First-principles data

HSE run on VPd12 (Im-3) finished: DOS within ~0.4 eV of E_F = 0.824 states/eV per atom
r²SCAN+D3(BJ) run on Pt3SSe3Te2 (Cm), Br-for-Te substitution (Br_Te) (site 2 of 2), site fraction 1/12 finished: cell parameter a = 12.25 Å, unit cell dimension b = 3.803 Å, lattice constant c = 8.458 Å, avg. dopant–NN distance (3 neighbors) = 2.653 Å, ΔV_atom/V_atom = -0.068 %
DFT-LDA run on ordered Zr0.5Ti0.5As(11-20) slab (P-3m1), d_slab = 9.2 Å (remark: doubtful: it includes the strain energy of another functional's geometry) finished: surface energy σ = 1.7 J/m2
HSE run on alpha-cristobalite GeO2 (P41212), Cu substituting for Ge, 1 in 8 finished: cell parameter a = 5.087 Å, lattice constant c = 7.216 Å, avg. dopant–NN distance (4 neighbors) = 1.801 Å, ΔV_atom/V_atom = -0.336 %
r²SCAN+rVV10 run on alpha-SnO (P4/nmm), Ag substituting for Sn, 1 in 16 finished: DOS within ~0.4 eV of E_F = 0.095 states/eV per atom
GGA-PBEsol run on Li5CuO4 (C2/m) finished: elastic Debye temperature θ_D = 624.7 K
DFT-LDA run on ordered Cd0.2Hg0.8Te(100) slab (I-4m2), d_slab = 9.2 Å (remark: doubtful: it includes the strain energy of another functional's geometry) finished: surface energy σ = 0.3 J/m2
r²SCAN+SOC run on CsRbTlSb (Imm2), (010) surface, 6.2 Å film finished: EA = 1.0 eV
r²SCAN run on Ni6In2N (P4/mmm), neutral interstitial N (N_i), 36-site supercell finished: maximum host-atom displacement Δr_max = 0.271 Å
HSEsol run on Sc2Pd5Al (Pbam) finished: DOS within ~0.4 eV of E_F = 0.420 states/eV per atom
r²SCAN run on Sn4Sb2TeSe (Fmm2), neutral Sn vacancy (V_Sn) (next to 2 Sb, 2 Se and 2 Te), 32-site supercell finished: DOS within ~0.4 eV of E_F = 0.409 states/eV per atom
GGA-PBEsol run on Au2Ga2Sb (P63/mmc), (0001) surface, 19.2 Å film finished: electron work function = 4.2 eV
HSE run on RuO2 (P42/mnm), Re-for-Ru substitution (Re_Ru), site fraction 1/8 (remark: doubtful: the cells may be in different spin or electronic states, so their differences needn't come from the stated change) finished: DOS within ~0.4 eV of E_F = 0.117 states/eV per atom, electron spin polarization in an energy window around E_F = 53.67 %, net spin magnetisation per cell = 0.825 μ_B, largest atomic spin magnetic moment = 1.208 μ_B
DFT-LDA run on Ba2RuInO6 (Fm-3m) (remark: not the ground state) finished: largest atomic spin magnetic moment = 1.860 μ_B
r²SCAN run on ordered Cs0.8K0.2H, (11-20) film, thickness t ≈ 9 Å (ordered-cell indices), Rb substitution at the outermost Cs sites finished: EA = 0.6 eV
HSE run on ThFe2Ge2 (I4/mmm), neutral Th vacancy (V_Th), 25-atom supercell, referenced to the pure elements (remark: doubtful: it includes the strain energy of another functional's geometry) finished: defect formation energy = 6.0 eV